Calculated properties

Calculations on the MgPb3S3Se(0 1 0) surface (#8) (8.2 Å slab) with DFT-HSE06 yield an E_vac − E_CBM of 3.0 eV.
With DFT-HSE06, we obtain for the Cd3ZnS2Te2(11-20) surface (#156) (4.3 Å slab) an E_vac − E_CBM of 3.1 eV.
Calculations on the (1 1 0) surface of rubidium thallium sulfide RbTlS (#12) (16.8 Å slab) with DFT-r2SCAN yield an E_vac − E_CBM of 2.1 eV.
With TASK, we obtain for the Cd2HgSSe2(0 1 0) surface (#36) (7.4 Å slab) an E_vac − E_CBM of 3.8 eV.
Calculations on the (0 1 0) surface of calcium lanthanum tantalum oxide Ca2LaTaO6 (#12) (5.9 Å slab) with DFT-r2SCAN yield an E_vac − E_CBM of 2.1 eV.
Calculations on the elpasolite Rb2NaCrF6(1 1 0) surface (11.9 Å slab) with HISS yield an E_vac − E_CBM of 1.6 eV.
Calculations on the (010) surface of SrCrMn2F8 (Cmmm) (11.1 Å film) with DFT-PBEsol (remark: not the ground state) yield an E_vac − E_CBM of 3.1 eV.
With HSEsol, we obtain for a (001) film of SrS (about 15 Å thick) an E_vac − E_CBM of 1.9 eV.
Calculations on the Rb2HOBr(0 1 0) surface (#11) (8.8 Å slab) with HISS yield an E_vac − E_CBM of 1.1 eV.
Calculations on the Si2GeSn(0 1 0) surface (#42) (14.5 Å film with H-terminated surfaces) with DFT-HSE06 yield an E_vac − E_CBM of 3.6 eV.
With DFT (LDA), we obtain for a 2D slab of titanium chloride TiCl2 (#160) (3 layers thick) an E_vac − E_CBM of 3.6 eV.
With DFT (LDA), we obtain for a 2D slab of TaGaOCl4 an E_vac − E_CBM of 5.3 eV.
With DFT-PBEsol, we obtain for the Zn6S5Se(1 0 0) surface (#5) (17.2 Å slab) an E_vac − E_CBM of 3.8 eV.
Calculations on the MgCd2SSe2(0 1 0) surface (#44) (12.6 Å slab) with PBEsol+D3(BJ) yield an E_vac − E_CBM of 4.4 eV.
With r2SCAN+D3(BJ), we obtain for a sheet of WMo2S4Te2 (Cm) (2 layers) an E_vac − E_CBM of 3.9 eV.
With DFT-HSE06, we obtain for the SbVO4(0 0 1) surface (#14) (7.7 Å slab) (remark: not the ground state; doubtful) an E_vac − E_CBM of 4.7 eV.
With HISS, we obtain for a 2D slab of W2S3Te (#10) (3 layers thick) (remark: doubtful) an E_vac − E_CBM of 3.3 eV.
Calculations on a 2D slab of Ge2ZrF8 (#12) (layer number N = 1) with DFT-HSE06 yield an E_vac − E_CBM of 1.8 eV.
With vdW-DF2, we obtain for the (10-11) surface of barium calcium phosphide BaCa2P2 (#164) (10.8 Å slab) an E_vac − E_CBM of 2.3 eV.
With sX-LDA, we obtain for the FrAsSe3(1 0 0) surface (#4) (19.8 Å slab) an E_vac − E_CBM of 3.3 eV.
With optB88-vdW, we obtain for the Hf2CN4(11-20) surface (#164) (8.8 Å slab) an E_vac − E_CBM of 3.3 eV.
With r2SCAN+rVV10, we obtain for the (11-20) surface of SrRuFeO6 (P312) (7.6 Å film) an E_vac − E_CBM of 5.8 eV.
Calculations on the GaAl2B2N5(0 1 0) surface (#44) (21.4 Å slab) with DFT-PBEsol yield an E_vac − E_CBM of 2.2 eV.
With r2SCAN+D3(BJ), we obtain for the (11-20) surface of GeHfO3 (R3m) (5.8 Å film) an E_vac − E_CBM of 2.7 eV.